Calculated properties

According to r2SCAN meta-GGA, monoclinic Al7 Cu2 Ni1 Ru4 in C2/m has a N(E) within ~0.4 eV of E_F of 0.356 states/eV per atom.